DFT results

We ran r²SCAN on r²SCAN+rVV10 geometries on an O atom (bonded to H and C, and to Rh of the surface; donating an H bond to O) of intact adsorbed acetylacetone (enol) on bare Rh(111) (coverage 1.01 per nm²) and found that its Bader charge on O in the ground state is -1.18 e, its Bader charge on core-ionised O, counting the hole's positive charge is -0.78 e and its core-hole-induced increase in the adsorbate's Bader electron count (overestimates CT) is 0.66.

When the reaction [C2H5O]* + MoCl5 → Cl* + [C2H5O]MoCl4 at a full inhibitor layer of ethanol (bound by EtOH + OH* → C2H5O* + H2O; 5.9 per nm²) on amorphous HfO2 with 6.7 OH/nm² (1.19 nm² surface unit cell, gas-phase pressure of 10 Pa) is calculated with transition-state theory on optB88-vdW//r²SCAN+rVV10 (remark: not checked against measurements; an unconfirmed saddle; one patch of a glass that a learned potential made; with estimated vibrations), the lg(r_net / s⁻¹) per site, competing pathways excluded, T = 250 °C is -5.9, the lg(r_net / s⁻¹) per site, competing pathways excluded, T = 400 °C is -5.0 and the lg(r_net / s⁻¹) per site, competing pathways excluded, T = 550 °C is -4.4.

We ran a collision-limit estimate on r²SCAN-D4//PBE0-D3(BJ) with Lindemann falloff on the gas-phase reaction CH3NCHC(CH2)OH → CH2C(OH)CHN + CH3 (remark: not checked against measurements) and found that its common logarithm of an upper bound to k in s⁻¹ at 300 °C, N2 bath gas at 100 Pa is -8.8.

When the gas-phase reaction Zr(OEt)4 + H2O → Zr(OH)(OEt)3 + EtOH is calculated with transition-state theory on ωB97M(2)//PBE0-D3(BJ) (remark: not checked against measurements; the saddle lies below the separated products; the reactants first form a complex; the barrier from the reactants' complex may be much higher), the log10 of the pseudo-first-order rate constant in s⁻¹ at 100 Pa of co-reactant and 200 °C is 2.4, the log10 of the pseudo-first-order rate constant in s⁻¹ at 100 Pa of co-reactant and 300 °C is 2.3 and the log10 of the pseudo-first-order rate constant in s⁻¹ at 100 Pa of co-reactant and 400 °C is 2.2.

When antimony cluster (n = 6) on a bare TiN(100) substrate (most stable flat-lying geometry) is calculated with r²SCAN+rVV10, the shortest Sb-Sb bond length in the cluster is 2.72 Å, the minimum distance to surface Ti atoms is 2.91 Å, the Q_Bader of the cluster is -1.37 e, the Hirshfeld net spin population N↑ − N↓ of the cluster is 0.0 Bohr magnetons and the cluster–support adhesion energy, E_adh (gas-phase cluster fixed in the adsorbed geometry as reference, positive for binding) is 6.15 eV.

When dissociative electron ionisation of an isolated TaCl2I molecule into TaCl2⁺, atomic iodine and 2 outgoing electrons is calculated with CCSD(T)//ωB97X-D3(BJ) (remark: not checked against measurements; includes a large, rough spin-orbit shift; a ground state's spin is unsure), the thermodynamic threshold (T = 0 K) is 11.05 eV.

When the reaction Ru(CO)3(tmm·H)* + H2 → RuH(CO)3(tmm·H)* + H* (with that H on an atom that held the fragment) on amorphous SiO2 surface with 4.1 OH groups per nm² after Ru(tmm)(CO)3 reacts with O-H* to form O-Ru(CO)3(tmm·H)* (A = 1.45 nm² per cell) is calculated with optB88-vdW//r²SCAN+rVV10 (remark: not checked against measurements; one patch of a glass that a learned potential made; the slab has a lower form), the activation barrier from the adsorbed state is 1.31 eV and the transition-state energy referenced to the reactants at infinite separation is 1.18 eV.

When a defect pair of sodium in an interstitial position and platinum at a substitutional site (Na_i–Pt_Si) in Si (silicon) (M_tot = 0 μ_B at q = +1, M_tot = 1 μ_B at q = 0) is calculated with r²SCAN + one-dimensional multiphonon theory with HSE06 coupling (remark: the spin is unsure; the carrier changes its orbital on the way; from an extrapolated curve; other routes probably dominate; such values missed their lab check badly, and real capture can be far faster), the electron trapping cross-section at room temperature, direct multiphonon mechanism, trap charge +1 before capture is 8.8e-19 cm².

We ran LC-ωPBE-D3(BJ)/SMD//B3LYP-D4 on Si–H bond scission in SiH3-H by F⁻(aq) (1 M etchant, 3 more waters treated explicitly, associative channel) (remark: this method missed its lab check) and found that its ΔG‡(25 °C, largest rise from reactants or any earlier minimum) is 112.1 kJ/mol and its per-bond log10 TST rate (rate in s⁻¹) for 1 M etchant at T = 25 °C is -6.9.

We ran r2SCAN on a defect pair of a tungsten vacancy and oxygen replacing selenium (V_W–O_Se) in 2H-tungsten diselenide (2H phase, at the experimental lattice parameters, q = -2) (remark: the ground state's spin is unsure) and found that its avg. Bader charge (2 W sites, 2.4 Å from defect center) is 1.46 e, its Se Bader charge (one atom, 2.6 Å from the defect center) is -0.55 e, its avg. Bader charge (2 Se sites, 2.8 Å from defect center) is -0.53 e, its Se Bader charge (one atom, 3.3 Å from the defect center) is -0.51 e, its mean net Bader charge of 2 selenium atoms located 3.4 Å from the center of the defect (algebraically lower of 2 site types there) is -0.58 e and its net Bader charge of one selenium atom located 3.4 Å from the center of the defect, for the higher-valued of 2 kinds of site there is -0.52 e.

We ran LAK on r²SCAN geometries on an O atom (bonded to 1 In and 2 Ga; 2.27 Å from the defect) at an O vacancy holding one H (charge -1; as H on metal; the missing O was bonded to 3 In and 1 Ga; nearest metals Ga at 2.0 Å, Ga at 2.2 Å, In at 2.3 Å, In at 2.3 Å and In at 2.9 Å) in am-InGaZnO4 (remark: such values missed their lab check; a learned potential made the glass; metals trap two of the electrons, and in HSE06 such forms are almost never as stable as charge +1; includes a lasting rearrangement of the glass; the sign means little, as η is near 1) and found that its ¹⁷O quadrupolar coupling constant C_Q is -3.94 MHz.

When gaseous TeCl(NCO)⁻ (doublet, anion of: chloro(isocyanato)tellurium) is calculated with ωB97X-D3(BJ), the Hirshfeld charge q(Te) is 0.03 e, the Hirshfeld charge q(Cl) is -0.48 e, the Hirshfeld charge on the isocyanato ligand is -0.55 e, the Hirshfeld spin population on the Te atom is 0.86, the Hirshfeld spin population on the Cl atom is 0.06 and the Hirshfeld spin population on the isocyanato ligand is 0.07.